First-principles data

formula & space group & functional & result \\
\hline
Y$_2$FeIr$_3$ & P6$_3$/mmc & r2SCAN & mass density 12.78 g cm⁻³; energy above the convex hull of competing phases 28 meV/atom; cohesive energy per atom 6.46 eV per atom; Fermi-level density of states 0.60 per eV per atom \\
CaB$_2$C & R$\bar{3}$m & r2SCAN & atomic volume 12 Å³ per atom \\